r²SCAN+rVV10 run on CaYPTe [R3m] finished: shear modulus G = 42 GPa, modulus of elasticity in tension = 102 GPa